Calculated properties

a free-standing (100) film of 6 cation layers cut from polar orthorhombic (Pca21) ZrO2, polar axis c, 1×2 cell, bare, doped with 1 Zn for Zr and 1 O vacancy per 51 Å² cell, dopants in the outermost cation layer by r²SCAN on r²SCAN+rVV10 geometries (remark: not checked against measurements) → solution energy, taking up wurtzite ZnO and giving off monoclinic ZrO₂ 0.094 eV per Zn, change in the vacuum level difference across the slab relative to the undoped slab (surface closer to the dopants minus surface farther away) 0.06 eV
a free-standing (110) film of 6 cation layers cut from rutile (P42/mnm) TiO2, 2×1 cell, bare, doped with 1 Zn for Ti and 1 O vacancy per 38 Å² cell, dopants in the middle layers by LDA on r²SCAN+rVV10 geometries (remark: not checked against measurements) → solution energy (taking up wurtzite ZnO and giving off rutile TiO2) 1.507 eV per Zn, magnitude of the doping-induced change in the vacuum-level step 0.29 eV